Calculated properties

thermal ALD of TiSi2 on Si-terminated C54-TiSi2(111) from Ti(N(CH3)2)2Cl2, then Si2H6, doses: 10 Pa for 2 s then 100 Pa for 10 s, with 5 s purges by a mean-field microkinetic model on RPBE//rev-vdW-DF2 (worse than guessing on published processes) (remark: this model missed its lab check; growth from the precursor alone may be false; the model has no sink for the precursor's carbon, so any that stays limits growth; some by-products' volatility is assumed; saturation is unsure, as dense layers rebuild the surface; no growth of TiSi2; that may be false, as this functional puts deposition too far uphill) → net Si loading per cycle at T = 100 °C 0.00 atoms/nm², net Ti loading per cycle at T = 100 °C 0.00 atoms/nm², net Si loading per cycle at T = 200 °C 0.00 atoms/nm², net Ti loading per cycle at T = 200 °C 0.00 atoms/nm², net Si loading per cycle at T = 300 °C 0.00 atoms/nm², net Ti loading per cycle at T = 300 °C 0.00 atoms/nm²
interstitial hydrogen in amorphous indium gallium zinc oxide (In:Ga:Zn = 1:3:2), 168-atom model no. 1 by HISS + transition-state theory with r2SCAN prefactors (remark: a learned potential made the glass; the activation energy is too high, to judge by measurements; the highest saddle's energy is only estimated) → log10 of the defect diffusivity in cm²/s, charge +1, 100 °C -20.7, log10 of the defect diffusivity in cm²/s, charge +1, 200 °C -16.5, log10 of the defect diffusivity in cm²/s, charge +1, 300 °C -13.8, log10 of the defect diffusivity in cm²/s, charge +1, 400 °C -11.9
gas-phase dissociative ionization e⁻ + Ti(tBu)Cl3 → Ti(tBu)Cl2⁺ + Cl + 2 e⁻ by PBE0-D3(BJ)//ωB97X-D3(BJ) (remark: not checked against measurements) → thermochemical threshold Eth(0 K) 11.30 eV
(2×1)-reconstructed silicon (100) surface with one fluorine atom bonded to each dimer atom, one impact of a neutral 35 eV Ar atom, incident along the normal, aimed at a point 0.1 Å from the highest Si atom, on a line that passes 0.59 Å from F 1.5 Å above the top and 0.10 Å from Si at the top, slab at 0 K by r2SCAN+rVV10 on r2SCAN geometries (remark: not checked against measurements; one trajectory, not a mean) → lasting change in total energy on going from the undisturbed target and free incident particle to the relaxed target plus any departed particles at rest 3.29 eV
bare, unpassivated (100) TiN, F atom (bonded to B) of intact adsorbed BF3, adsorbate coverage of 0.86 per nm² by r2SCAN ΔSCF on r2SCAN+rVV10 geometries (remark: its lab check passed, but had no case like this) → F 1s BE (vs. EF, one-point calibration to experiment) 686.98 eV
the gas-phase ion-pair formation e⁻ + PtF → Pt⁺ + F⁻ + e⁻ by ωB97M-V//ωB97X-D3(BJ) (remark: not checked against measurements; includes a large, rough spin-orbit shift) → thermochemical threshold Eth(0 K) 8.94 eV
sinoite (Si₂N₂O), Ni_Si, most stable geometry for each charge state by HSE06 (remark: the spin is unsure; the supercell may bias an open shell's anisotropy; not checked against measurements) → ΔEf (q = 0) at a hydrostatic volume change ΔV/V0 = -1.5% 87 meV, ΔEf (q = 0) at a hydrostatic volume change ΔV/V0 = +1.5% -100 meV, change in defect formation energy at -2% biaxial strain in the (001) plane for charge state 0 172 meV, change in defect formation energy at +2% biaxial strain in the (001) plane for charge state 0 -289 meV, strain-induced shift in formation energy for charge state q = 0, uniaxial stress along [100], ε = -1% 58 meV, strain-induced shift in formation energy for charge state q = 0, uniaxial stress along [100], ε = +1% -68 meV
bare Ru(0001), reaction Hf(OiPr)4 → C12H27HfO4* + H* (by C-H scission; Hf(OiPr)4 = tetraisopropoxohafnium) at a full inhibitor layer of (dimethylamino)trimethylsilane (bound by SiMe3(NMe2) → SiC5H14N* + ½ H2; 1.9 per nm²), 1.57 nm² cell, gas at 10 Pa by transition-state theory on optB88-vdW//r2SCAN+rVV10 (remark: not checked against measurements; an unconfirmed saddle; the inhibitors move aside, over an unknown barrier; with estimated vibrations) → kB T² d ln k/dT for the reaction from the adsorbed state at 250 °C 0.35 eV, log k (base 10, k in s⁻¹) for the surface reaction from the adsorbed state at 250 °C 8.0, log10(k_−1/s⁻¹) for the reverse step at 250 °C 8.2, log10 of the reactive sticking probability at 250 °C -5.5
dissociative attachment process e + GeHF₃ → F + GeHF₂⁻ in the gas phase by B2GP-PLYP-D3(BJ)//ωB97X-D3(BJ) (remark: not checked against measurements) → thermochemical threshold Eth(0 K) 2.89 eV
fluorinated wurtzite ZnO(101̄0) with 11.9 F/nm², ligand transfer F* + HCl → Cl* + HF, which hands Cl to a top Zn atom (originally bonded to 4 F and 1 O), cell area 1.34 nm² by RPBE//r2SCAN+rVV10 (remark: r2SCAN+rVV10 missed its lab check on barriers; the surface is metastable, as it has a lower form) → activation barrier relative to the adsorbed state 0.16 eV, relative energy of the transition state, with the separated reactants as zero 0.41 eV, reverse activation energy from the adsorbed products 0.25 eV
Cu (space group Fm3̄m, cubic), Cᵢ, at the global minimum of its migration energy profile by GGA-PBEsol (remark: this method missed its lab check) → relaxation volume ΔV_rel 8.9 Å³
MoO(OH)Cl₂* → MoOCl₂* + OH* on Mo(110) by rev-vdW-DF2 (remark: the saddle has no imaginary mode on a rigid slab; further bonds break past the saddle) → molybdenum-oxygen distance in the activated complex (bond being broken) 3.12 Å, transition-state net Bader charge of the adsorbate -1.95 e, ΔZPE‡ (forward) -0.02 eV
the aqueous oxidation of the Si-Si bond of SiH2(OH)-SiH3 (a cluster model of silicon) by HO2⁻, 3 further explicit waters, etchant at 1 mol/L, multistep oxidation by ωB97M-V/SMD//B3LYP-D4 (remark: this method missed its lab check) → gas-phase electronic contribution to ΔG‡ at 25 °C 3.7 kJ mol⁻¹, continuum solvation contribution to ΔG‡ at 25 °C 20.4 kJ mol⁻¹, ZPE correction to the activation free energy at 25 °C -1.5 kJ mol⁻¹, thermal enthalpy contribution to the Gibbs free energy of activation at 25 °C -2.8 kJ mol⁻¹, −TΔS‡ at 25 °C 7.9 kJ mol⁻¹
Ir (space group Fm-3m), interstitial O, most stable site, O next to 4 Ir, O taken from O2 gas by RPBE on rescaled r2SCAN geometries (remark: the same calculation in r2SCAN missed its lab check on heats of solution) → heat of solution without zero-point correction 2.59 eV, energy of solution corrected for zero-point vibrations using r2SCAN frequencies 2.66 eV
ScAl₃ (space group Pm3̄m, cubic), P diffusing interstitially by RPBE + harmonic transition-state theory on rescaled r2SCAN geometries and vibrations (remark: not checked against measurements; most of the impurity would be trapped at vacancies, so a measured diffusivity would be lower) → log₁₀ D (D in m²/s) at 100 °C -27.6, log₁₀ D (D in m²/s) at 400 °C -18.2, log₁₀ D (D in m²/s) at 800 °C -13.9, Arrhenius activation energy Ea of diffusion at 400 °C 1.55 eV, log₁₀[D₀/(m² s⁻¹)] at 400 °C -6.6
surface reaction Al(CH₃CH(CH₂)CH₃)3F(ads) → Al(CH₃CH(CH₂)CH₃)3(ads) + F(ads) on Al₃Ta(110) with Al termination by optB88-vdW//rev-vdW-DF2 (remark: the same calculation in rev-vdW-DF2 missed its lab check) → forward activation barrier from the adsorbed reactant 1.01 eV
zinc-blende InP (space group F-43m), C on P's site, charge -1, Td symmetry, local vibrational mode: the only one, 3-fold degenerate by r²SCAN → mode kinetic energy fraction on the defect C 0.95
ZnGaInO₄ (space group P2/m, monoclinic), Al_Zn-Oᵢ complex, Ga and Zn ordered in rows, charge 0, spin 1/2, about C1 symmetry, nucleus: In with 6 O at 2.16 to 2.23 Å, 3.44 Å from the atom with the most spin by HSE06 (remark: this charge is never the stable one; the isotropic part lacks core polarization) → A(¹¹⁵In) principal value (smallest in magnitude) 2.33 MHz, intermediate-magnitude principal value of the ¹¹⁵In hyperfine tensor 2.45 MHz, A(¹¹⁵In) principal value (largest in magnitude) 3.46 MHz
polar orthorhombic (Pca21) ZrO2 with Mg on 3.12% of the cation sites and compensating vacancies on 1.56% of the O sites, clamped to the polar phase's (111) plane at -2% biaxial strain, in its own lowest orientation, one quasi-random Zr31MgO63 cell by r²SCAN (remark: not checked against measurements) → smallest of the three pseudocubic lattice parameters 5.042 Å, intermediate pseudocubic lattice constant 5.075 Å, longest pseudocubic lattice constant 5.232 Å
an isolated pair of neutral Ne and P atoms, lowest electronic state found, head-on collision, by centre-of-mass energy by scalar-relativistic ωB97M-V (remark: not checked against measurements) → r_min at 1 eV 2.144 Å, r_min at 3 eV 1.713 Å, r_min at 10 eV 1.278 Å, r_min at 30 eV 1.013 Å, r_min at 100 eV 0.774 Å, r_min at 300 eV 0.571 Å
amorphous SiO₂ with 4.1 OH/nm², reaction [C11H19O2]* + Ru(EtCp)2 → EtCp* + [C11H19O2]Ru(EtCp) (Ru(EtCp)2 = bis(ethylcyclopentadienyl)ruthenium) at a full inhibitor layer of 2,2,6,6-tetramethyl-3,5-heptanedione (enol) (bound by Hthd + OH* → C11H19O2* + H2O; 1.4 per nm²), supercell area of 1.45 nm² by rev-vdW-DF2//r2SCAN+rVV10 (remark: not checked against measurements; a structure isn't fully relaxed; from a constrained structure, not a true saddle; one patch of a glass that a learned potential made; the reference layer relaxed to a lower form; the slab has a lower form) → transition-state level, with the zero of energy at the separated reactants 7.29 eV, activation energy from the adsorbed state 8.05 eV
chlorine–xenon neutral-atom pair in isolation, lowest-energy electronic solution found, vs. two non-interacting atoms by scalar-relativistic ωB97M-V (remark: not checked against measurements) → interaction potential at an internuclear distance of 0.25 Å 9508.9 eV, interaction potential at an internuclear distance of 0.3 Å 6310.3 eV, interaction potential at an internuclear distance of 0.35 Å 4258.6 eV, interaction potential at an internuclear distance of 0.4 Å 2992.0 eV, interaction potential at an internuclear distance of 0.45 Å 2180.1 eV, interaction potential at an internuclear distance of 0.5 Å 1639.7 eV
halite-type Al₀.₆₇Sc₀.₃₃N with gadolinium replacing 4.17% of the host cations, σ = 0, single SQS configuration, Al₃₀Sc₁₆Gd₂N₄₈ by r2SCAN+rVV10 → unit-cell volume per cation site 19.39 Å³
ZrHfO₄ (space group P2₁, monoclinic), C_Zr, ordered phase of the alloy by DD-RSH-CAM (remark: a charge may not be stable; the carriers may be the host's own) → charge-state transition level (+4/+3) referenced to the VBM 1.37 eV, charge-state transition level (+4/+3) under the CBM 5.38 eV, charge-state transition level (+3/+2) referenced to the VBM 1.48 eV, charge-state transition level (+3/+2) under the CBM 5.26 eV, charge-state transition level (+2/+1) referenced to the VBM 1.64 eV, charge-state transition level (+2/+1) under the CBM 5.10 eV
GaN (space group P6₃mc, hexagonal), interstitial Ni at the threading screw (c-type) dislocation, b = [0001], line direction [0001], lowest-energy core found, one defect every 10.4 Å along the line by r²SCAN (remark: this method missed its lab check in Si) → defect–dislocation binding energy for q = +1, positive for attraction 4.02 eV, defect–dislocation binding energy for q = 0, positive for attraction 4.15 eV
interstitial H in amorphous In-Ga-Zn oxide (In:Ga:Zn = 2:3:1), 174-atom sample no. 6 by r2SCAN + transition-state theory (remark: a learned potential made the glass; not checked against measurements) → H/D diffusivity ratio, DH/DD, at 100 °C 3.8, H/D diffusivity ratio, DH/DD, at 200 °C 2.9, H/D diffusivity ratio, DH/DD, at 300 °C 2.4, H/D diffusivity ratio, DH/DD, at 400 °C 2.1
vanadium–arsenic neutral-atom pair in isolation, lowest-energy electronic solution found, vs. two non-interacting atoms by scalar-relativistic Hartree-Fock (remark: not checked against measurements) → interaction potential at an internuclear distance of 1.2 Å 47.22 eV, interaction potential at an internuclear distance of 1.3 Å 31.14 eV, interaction potential at an internuclear distance of 1.4 Å 20.93 eV, interaction potential at an internuclear distance of 1.5 Å 14.25 eV, interaction potential at an internuclear distance of 1.6 Å 9.787 eV, interaction potential at an internuclear distance of 1.8 Å 4.324 eV
layer of adsorbed CH₃O on aluminum-terminated Al₃Ti (110), A = 1.4 nm² by RPBE//rev-vdW-DF2 (remark: not checked against measurements; the surface itself rearranges) → ΔEf per adsorbate at θ = 8.6 nm⁻² (ref. CH₄(g), H₂O(g), H₂(g)) 0.63 eV, ΔEf per adsorbate at θ = 10.0 nm⁻² (ref. CH₄(g), H₂O(g), H₂(g)) 0.73 eV
F solute atom in the [001]-tilt Σ5 (310) symmetric grain boundary of bcc W, solute concentration at the boundary of 1 atom/0.79 nm² by GGA-PBEsol (remark: the same calculation in r2SCAN missed its lab check) → min E_seg vs. substitutional solute in bulk W (E_seg < 0: segregation favored) -2.78 eV
an isolated pair of neutral Cd and Au atoms, lowest electronic state found, head-on collision, by centre-of-mass energy by scalar-relativistic Hartree-Fock (remark: not checked against measurements) → r_min at 1000 eV 0.755 Å, r_min at 3000 eV 0.555 Å
hydroxylated (1̄11) surface of monoclinic HfO₂ with 2.3 terminal OH/nm² and 2.3 bridging OH/nm², band of the O-C stretch of C bonded to Mo and O (the lower in wavenumber of 2 such; one mode per cell) at the reacting site after the step Mo(CO)6 → Mo(CO)5* + CO, simulation cell of 1.3 nm² by r2SCAN+rVV10 (remark: not checked against measurements; the product may have lower forms) → out-of-plane IR intensity per cell 34 km/mol
(101̄4) surface of NiCl₂, ligand transfer Cl* + CF3COOH → CF3COO* + HCl, which hands CF3COO to a top Ni atom (originally bonded to 5 Cl), cell area 1.44 nm² by rev-vdW-DF2//r2SCAN+rVV10 (remark: r2SCAN+rVV10 missed its lab check on barriers; a lower path may exist) → activation barrier relative to the adsorbed state 1.04 eV, relative energy of the transition state, with the separated reactants as zero 0.25 eV, reverse activation energy from the adsorbed products 0.05 eV, overall energy barrier, desorption included (largest energy rise from any state to any later state) 1.40 eV